DFT results

Compound  Space group  Functional  Result
Ga3P2As  I-4m2  GFN1-xTB (tight binding)  wavenumber of the lowest-lying optical phonon at the Brillouin zone centre (negative if imaginary) 70.60 cm-1
CsRbH2Cl4  I422  PET-OMat-S (machine-learned potential)  GH 5.15 GPa; aggregate Young's modulus Y (VRH) 13.34 GPa; elastic constant C11 17.68 GPa; elastic constant C12 10.72 GPa; elastic constant C13 6.38 GPa; elastic constant C33 16.38 GPa